Computed values

According to r²SCAN+rVV10 with HSE06 band edges, a film of Pt3Si(11-1) on GaAsO4(0001) (remark: this method failed a lab check: a barrier's change between two metals on one substrate) has a Schottky barrier Φn of 0.830 eV and a Schottky barrier Φp of 4.48 eV.
At the HSE06 with spin–orbit coupling level, GaSb0.75As0.25/Al0.3125Ga0.6875As0.5Sb0.5, pseudomorphic on InP(001) shows a conduction band offset Ec(second layer) − Ec(first layer) of 0.126 eV, a valence band offset Ev(first layer) − Ev(second layer) of 0.391 eV, a computed Eg(first layer) of 0.634 eV and a computed Eg(second layer) of 1.15 eV.
According to DFT-r2SCAN, Y2CuAl3 [Cm, #8] has a calculated density of 4.40 g/cm3, a formation energy ΔEcp relative to the most competing phases of 32 meV/atom, a cohesive energy Ec of 4.32 eV per atom and a density of states at the Fermi energy of 0.48 per eV per atom.
At the r²SCAN+rVV10 with HSE06 band edges level, the MoO3(100)/LaOF(101) heterojunction shows a valence band offset Ev(film) − Ev(substrate) of -2.68 eV and a conduction band offset Ec(film) − Ec(substrate) of -5.87 eV.
At the r²SCAN+rVV10 level, Fd-3m TiW(100) [bcc (100)] on I-42m NiSi3P4(100) shows a shortest distance across the interface of 2.36 angstrom and an interface dipole of -1.44 eV.
At the DFT-r2SCAN level, Ba3Lu4O9 [R32] shows an enthalpy of formation of -3.48 eV per atom.
At the r²SCAN+rVV10 level, a bilayer with PbI2 on top of SiH shows an Eb of 6.61 meV/Å², a d_int of 2.90 angstrom and an interface dipole of -0.0123 eV.
At the DFT-r2SCAN level, HgNi2S3 [P-3m1, #164] shows an enthalpy of formation of -0.40 eV per atom.
At the DFT-r2SCAN level, ZrFe6Ge4 [R-3m, #166] shows a calculated density of 7.92 g/cm3, a formation energy ΔEcp relative to the most competing phases of 4 meV/atom, a cohesive energy Ec of 4.69 eV per atom and a density of states at the Fermi energy of 0.35 per eV per atom.
According to r²SCAN+rVV10 with HSE06 band edges, a film of NdMg2(100) on ZnSe2(100) (remark: this method failed a lab check: a barrier's change between two metals on one substrate; 4f levels left out) has a Schottky barrier Φn of 1.15 eV and a Schottky barrier Φp of 0.507 eV.
At the HSE06 with spin–orbit coupling level, Ga0.4375In0.5625Sb/In0.875Al0.125As0.875Sb0.125, pseudomorphic on Al0.75Ga0.25Sb(001) shows a conduction band offset Ec(second layer) − Ec(first layer) of -0.592 eV, a valence band offset Ev(first layer) − Ev(second layer) of 0.638 eV, a computed Eg(first layer) of 0.245 eV and a computed Eg(second layer) of 0.291 eV.
According to r²SCAN+rVV10, the AuSn4(001)/AlSb(110) interface (remark: this method failed a lab check: work of separation) has an interfacial work of separation of 0.741 J m-2.
At the r²SCAN+rVV10 with HSE06 band edges level, the BaMg2Bi2(0001)/SnO2(101) heterojunction, lattice match 3 shows a valence band offset Ev(film) − Ev(substrate) of 3.12 eV and a conduction band offset Ec(film) − Ec(substrate) of 0.842 eV.
At the HSE06 with spin–orbit coupling level, InP0.625As0.375/Cd0.6875Mg0.3125Se0.8125Te0.1875, pseudomorphic on GaSb(110) (remark: this method failed a lab check: barrier for electrons) shows a conduction band offset Ec(second layer) − Ec(first layer) of 0.501 eV.
At the DFT-r2SCAN level, Tm/ZnSe(110) shows a specific interface energy γi of -3.63 J m-2.
According to r²SCAN+rVV10, I4/mmm In(101) on P4mm BaTiO3(100) has a shortest distance across the interface of 2.36 angstrom and an interface dipole of -0.225 eV.
According to r²SCAN+rVV10, the BaPdS2(110)/SrSb2O6(11-20) interface has an interfacial work of separation of 0.727 J m-2, a shortest distance across the interface of 2.49 angstrom and an interface dipole of -1.91 eV.
According to DFT-PBEsol, Ni2HfSb [P63/mmc, #194] has a calculated density of 11.32 g/cm3, a formation energy ΔEcp relative to the most competing phases of 11 meV/atom and a density of states at the Fermi energy of 0.69 per eV per atom.
At the r²SCAN+rVV10 level, the Na(111)/ZrNi3(0001) interface shows an interfacial work of separation of 1.46 J m-2, a shortest distance across the interface of 2.68 angstrom and a ΔΦ (film relative to the substrate) of -2.05 eV.
At the r²SCAN+rVV10 level, the In(110)/Mo5Si3(110) interface shows an interfacial work of separation of 2.40 J m-2, a shortest distance across the interface of 2.83 angstrom and a ΔΦ (film relative to the substrate) of -0.384 eV.
At the r²SCAN+rVV10 level, WSeS on HfS3 shows an Eb of 17.6 meV/Å², a d_int of 3.35 angstrom and an interface dipole of 0.0294 eV.
At the r²SCAN+rVV10 with HSE06 band edges level, the ScAlN2(100) [wurtzite (11-20)]/hexagonal MoTe2(0001) heterojunction shows a valence band offset Ev(film) − Ev(substrate) of 0.0755 eV and a conduction band offset Ec(film) − Ec(substrate) of 3.08 eV.
According to r²SCAN with HSE06 band edges, the Be3Co–amorphous SiO2 interface (remark: a learned potential made the glass; doubtful) has a Schottky barrier Φp of 5.37 eV.
According to r²SCAN+rVV10, the Y6WO12(01-12)/Ag3PS4(110) interface has an interfacial work of separation of 0.791 J m-2, a shortest distance across the interface of 2.09 angstrom and an interface dipole of -0.939 eV.